La11Pd4Al9 in Cmmm by r2SCAN meta-GGA → density of electronic states at ε<sub>F</sub> 0.55 per eV per atom
SrMgAu<sub>2</sub>Sn in I-4m2, #119 by r2SCAN meta-GGA → density of electronic states at ε<sub>F</sub> 0.56 per eV per atom
Fe<sub>3</sub>PdP<sub>8</sub> in P2/m, #10 by r2SCAN meta-GGA → density of electronic states at ε<sub>F</sub> 0.12 per eV per atom
CuAu<sub>2</sub> in I4/mmm, #139 by r2SCAN meta-GGA → density of electronic states at ε<sub>F</sub> 0.28 per eV per atom